HSE06 run on In1 Sb1 [Cmcm], biaxially strained by -1% in the (010) plane finished: N(E) within ~0.4 eV of EF = 0.314 states/eV per atom
PBEsol run on Ba1 Ge1 Na2 S1 Se3 [Cm], biaxially strained by +2% in the (001) plane finished: calculated band gap Eg = 1.55 eV
r2SCAN+D3(BJ) run on AlTe3 [Cmcm] finished: volume per atom = 30.7 Å^3/atom
HSEsol+SOC run on Hf1 In2 Rh4 Si1 [P4/mmm] finished: N(E) within ~0.2 eV of EF = 0.358 states/eV per atom
PBEsol run on N3 Nb1 Sr3 [Cmcm], keeping the Ca3NbN3 lattice (remark: doubtful) finished: hole effective mass (harmonic mean over directions) = 1.448 m_0
PBEsol+SOC run on Al1 In1 Mn2 [P4/mmm] (remark: doubtful: the cells may differ in a second way, such as a distortion that only some of them made, so their differences needn't come from the stated change) finished: maximum site-projected spin moment = 2.456 μB
PBEsol run on As2 Zn3 [R-3c] finished: N(E) within ~0.2 eV of EF = 0.069 states/eV per atom
vdW-DF2 run on S2 Sn1 Ta1 Te2 [P3m1] (remark: doubtful: this method may have relaxed the cell to another structure than the given one) finished: heat of formation = -0.37 eV/atom
PET-OMat-S+D3(BJ) (machine-learned potential) run on Ga2PAs [R-3m] finished: second-order elastic constant C44 = 34.18 GPa, isotropic Poisson ratio (VRH) = 0.251, estimated Vickers hardness (empirical correlation) = 6.047 GPa, polycrystalline longitudinal sound velocity = 5.081 km/s, isotropic aggregate VS = 2.930 km/s, Debye temperature from elastic constants = 346.5 K
HSEsol run on Al1 Ga2 Pt2 Sc1 [P-3m1] finished: N(E) within ~0.2 eV of EF = 0.311 states/eV per atom
HSE06+BSE run on F6 Pb2 Zn1 [I4/mmm] finished: exciton binding energy (lowest direct state) = 0.656 eV, reflectivity at 589 nm = 9.840 %, refractive index at 589 nm = 1.914
PBEsol run on Ag3 F7 Mg2 [I4/mmm], P = 16 GPa finished: calculated band gap Eg = 1.40 eV
rev-vdW-DF2 run on ZrS3 [Cmcm], at 4.5 GPa finished: volume per atom = 19.4 Å^3/atom
r2SCAN run on Mg2AlO4 [I4/mmm] finished: N(E) within ~0.2 eV of EF = 0.555 states/eV per atom
HSE06 run on Cu2 Se2 Sn1 Te2 Zn1 [C2], uniaxial [001] strain of +2.25%, laterally clamped finished: calculated band gap Eg = 0.52 eV
r2SCAN run on In1 Ni3 [P63/mmc], -2.4% [0001] uniaxial strain finished: net spin moment = 0.20 μB/atom